crystal, symmetry, functional, remark, net magnetic moment μ [μB/atom]
CsSnVO4, P63mc, r2SCAN+rVV10, -, 0.00
La3Mg2Si4B6, Amm2, r²SCAN, -, 0.00
LiZnN, P4/nmm, rev-vdW-DF2, -, 0.00
SrHgS2, I41/amd, r²SCAN, -, 0.00
Cs2CaSnO4, P21/m, r²SCAN, -, 0.00
Ti2Ge2AsTe, P4mm, r²SCAN, -, 0.00
GeBrCl, P3m1, r2SCAN+D4, -, 0.00
CsBiO2, C2/c, HSE06, -, 0.00
SrTaH3, Pm-3m, GGA-PBE, -, 0.00
LiLaGeS4, Ama2, r2SCAN+rVV10, -, 0.00
Zr2TiNbSb2, P-4m2, r²SCAN, -, 0.00
BaPd2Al2, P4/nmm, GGA-PBEsol, -, 0.00
YRuSi3, I4mm, r²SCAN, -, 0.00
Zn2NF, P41212, r2SCAN+rVV10, -, 0.00
MgB4, Pnma, r²SCAN, -, 0.00
Ba2InSbSe5, Cmc21, r2SCAN+rVV10, -, 0.00
LuIrSn, P-62m, r2SCAN+rVV10, -, 0.00
BaAuTl3, I4mm, r²SCAN, -, 0.00
ThAuIn, P-62m, r²SCAN, -, 0.00
Ac3RhIr2Sn3, P-62m, r²SCAN, -, 0.00
TbMo6As2S6, R-3, r²SCAN, 4f moments left out, 0.00
Th4Ge3, Pm-3m, r²SCAN, -, 0.00
Lu2SiBr2, P-3m1, HSE06+D3, -, 0.00
KNa2Al3F12, C2, r²SCAN, -, 0.00
LiMg2Ga2, P4/m, r²SCAN, -, 0.00
SrCu2, Imma, r²SCAN, -, 0.00
PtO(SO4), P-1, r2SCAN+D4, -, 0.00
LiMg2HgCd2, Pmma, GGA-PBEsol, -, 0.00
RbCu3Te2, C2/m, r²SCAN, -, 0.00
La2Rh5B4, Fmmm, r²SCAN, -, 0.00
LuScNi2B8, Amm2, GGA-PBEsol, -, 0.00
AgBi2, I4/mcm, r2SCAN+rVV10, -, 0.00